| Compound | Theory | Remark | Lowest principal lattice thermal conductivity at 300 K from the phonon Boltzmann equation with r2SCAN force constants [W/m·K] | Orientationally averaged κ_lat at 300 K from r2SCAN [W/m·K] |
|---|---|---|---|---|
| cubic europium(II) fluoride | Boltzmann equation in r²SCAN | without scattering by electrons or spins | 6.17 | 6.17 |